| crystal | space group | system | theory | remark | result |
|---|---|---|---|---|---|
| gaseous CFClBr2 | - | name: dibromochlorofluoromethane | binary-encounter-Bethe (BEB) theory on G0W0 levels//ωB97X-D3(BJ) | not checked against measurements | electron-impact total ionization cross section (TICS) at 100 eV 13.5 Å²; electron-impact total ionization cross section (TICS) at 200 eV 10.6 Å²; electron-impact total ionization cross section (TICS) at 500 eV 6.19 Å²; electron-impact total ionization cross section (TICS) at 1000 eV 3.74 Å² |
| hexagonal GaN | - | nearest-neighbor Sn_Ga–H_i pair, spin state with total moment 1 μB for defect charge +1 and 0 μB for defect charge 0, metastable form of the defect at charge +1 | r²SCAN | one charge is never the lowest (negative U); such values missed their lab check | emission FWHM at 0 K for electron capture in charge state +1 0.53 eV |
| homogeneous gas-phase protolytic reaction between TiCl2F2 and HF producing TiClF3 and HCl | - | - | PW6B95-D3(BJ)//ωB97X-D3(BJ) | the same calculation in ωB97M-V missed its lab check on transition metals' reaction enthalpies | enthalpy of reaction at 298 K -24.5 kJ/mol |
| (CH3)2NNH2* → CH3N(CH2)NH2* + H* step on the (0001) facet of Ru precovered with 1.3 COD per nm² | - | 1.59 nm² cell, cod: 1,5-cyclooctadiene | r2SCAN+rVV10//rev-vdW-DF2 | the same calculation in rev-vdW-DF2 missed its lab check on clean surfaces' barriers; the clean surface's cell may differ in width | change in transition-state energy from the clean surface, with both energies relative to the gas 0.52 eV |
| hydroxylated m-HfO2(-111) with 2.3 terminal and 2.3 bridging OH groups per nm² | - | band of the antisymmetric Hf-O stretch of O bonded to three Hf and Ti (mixed with the Hf-O stretch of O bonded to Hf and Ti; Ti-O stretch of O bonded to three Hf and Ti; one mode per cell) at the reacting site after the step O-H* + TiCl4 → O-TiCl3* + HCl, lateral cell size 1.3 nm² | r2SCAN+rVV10 | the product may have lower forms; less sure, as it couples to atoms that were held | fraction of the band's vibrational character from the assigned motion 34 % |
| Al2O3 on Al0.25Ga0.75N(0001) | - | O atom (bonded to 1 H at 0.98 Å and 2 Al at 1.77 to 1.81 Å; bonded to the added H; 4.9 Å into the amorphous Al2O3 from the interface at the Ga face (0001) of Al0.25Ga0.75N) at interstitial H (charge +1; 4.9 Å into the amorphous Al2O3 from the interface at the N face (000-1) of Al0.25Ga0.75N) in a stack | PBEsol ΔSCF on HSE06 geometries | atoms' shifts narrowly missed their lab check; one small model of the interface; the glass has partly ordered | O 1s CLS vs. the same atom with the defect absent 2.94 eV; ΔEB^initial(O 1s) vs. the same atom without the defect 2.31 eV; final-state contribution to the O 1s core-level shift relative to the same atom without the defect 0.63 eV |
| cubic O3Y2 | Ia-3, no. 206 | nearest-neighbor Al_Y–Zr_Y pair, C1 geometry, q = +2 | HSE06 at r2SCAN's lattice | - | mean Al–O distance (defect Al to 4 O neighbours) 1.856 Å |
| adsorbed MoO2I2 on Mo(321) with preadsorbed B at 16.2 atoms/nm² | - | simulation cell of 1.11 nm² in the surface plane | rev-vdW-DF2 | it may split as it lands; the search may have missed a lower arrangement of the layer | shortest interfacial Mo–B bond, adsorbate Mo to surface B 2.14 Å; shortest bond from adsorbate Mo to surface Mo 2.64 Å; shortest interfacial I–Mo bond, adsorbate I to surface Mo 2.91 Å; shortest interfacial O–Mo bond, adsorbate O to surface Mo 2.00 Å; shortest interfacial O–B bond, adsorbate O to surface B 1.41 Å; maximum Mo-I bond length within the adsorbate 3.01 Å |